Within r²SCAN, tetragonal CrFe2Ir (I-4m2, No. 119) is found to have an interband imaginary permittivity ε″ at 3 eV of 25 and an interband imaginary permittivity ε″ at 5 eV of 7.8.